Calculated properties

Crystal  Space group  Functional  Result
YPdPtIn  P-6m2, No. 187  r2SCAN meta-GGA  4d-projected local density of states at the Fermi level per eV per yttrium atom 0.68; 4d-projected local density of states at the Fermi level per eV per palladium atom 0.17; 5d-projected local density of states at the Fermi level per eV per platinum atom 0.23; 5s-projected local density of states at the Fermi level per eV per indium atom 0.047; 5p-projected local density of states at the Fermi level per eV per indium atom 0.83
Ti3Mn2Pd  P4/mmm, No. 123  r2SCAN meta-GGA  ħω_p 3.13 eV; root-mean-square Fermi velocity 4.72 ×10⁵ m/s; ρ_0 × λ 25.1 ×10⁻¹⁶ Ω m²; smallest intraband plasma frequency 2.59 eV; maximum Drude plasma frequency 3.37 eV; ρ × λ (best axis) 22.6 ×10⁻¹⁶ Ω m²
Sr2FeSbO6  P21/c, No. 14  r²SCAN+U  density 5.97 g/cm³
Sc5VRu6  Cmmm  r2SCAN meta-GGA  small-sphere absorption in water over the 400–700 nm range 12 μm²/μm³; small-sphere absorption in water over the 700–1350 nm range 6.6 μm²/μm³